bare (111) face of copper, reaction HfCl4 → HfCl3* + Cl* at a full inhibitor layer of thiophene (bound by thiophene → C4H3S* + ½ H2; 4.7 per nm²), 10 Pa gas pressure, 1.48 nm² cell | transition-state theory on optB88-vdW//r2SCAN+rVV10 (remark: not checked against measurements; the inhibitors move aside, over an unknown barrier; with estimated vibrations) | Arrhenius activation energy at 250 °C, relative to the adsorbed state 1.29 eV | base-10 logarithm of the unimolecular rate constant from the adsorbed state in s⁻¹ at 250 °C 0.7 | common logarithm of the rate coefficient for the reverse process (per second) at 250 °C 12.6 | log10(forward TOF / s⁻¹) at 250 °C, without the back reaction -7.8